Calculated properties

Calculations on Cs2RaBr4 in I-42d with r2SCAN + SOC yield a valence spin splitting of 0.00 meV and a conduction spin splitting of 0.00 meV.
With r2SCAN+rVV10, we obtain for C2H14B2N2 in P21/c a formation energy of -0.26 eV per atom.
Calculations on Na2Zn2S3 in C2/c with DFT-r2SCAN yield an electrons per atom (filled shells, Zn 3d) of 10, a band centre from the valence band top (filled shells, Zn 3d) of -6.08 eV, an electrons per atom (filled shells, S 3p) of 5.3 and a band centre from the valence band top (filled shells, S 3p) of -1.99 eV.
With DFT-HSE06, we obtain for CsMgMnBr5 in C2/c a sizes of the largest moments within atomic spheres (Mn) of 4.44 μB.
Calculations on CePdPb in P-62m with DFT-r2SCAN yield a states at the Fermi level of 0.37 per eV per atom.
With DFT-r2SCAN, we obtain for ZnAl8 in I4/mmm a bulk modulus of 93 GPa.
With DFT-r2SCAN, we obtain for ordered Zr2Ga2.5Al0.5 in P4/m a shear modulus of 69.5 GPa, a Young's modulus of 170 GPa, a Poisson ratio of 0.23, a density of 6.68 g/cm³, a hydrostatic bulk modulus of 104 GPa and a universal anisotropy index of 0.35.
With DFT-r2SCAN, we obtain for Ca3AuO in Pm-3m a reflectance (450 nm) of 19 %, a reflectance (550 nm) of 11 %, a reflectance (633 nm) of 62 % and a reflectance (650 nm) of 68 %.